Simulation summary

alpha-arsenic(III) selenide
functional: HSE06, with r²SCAN's spin-orbit correction
theoretical energy gap of the photodiode's absorbing layer: 1.99 eV